DFT results

SevenNet-l3i5 (machine-learned potential) predicts that a 2D sheet of tantalum disulfide has a mean in-plane stiffness (2D Young's modulus) of 76.03 N/m.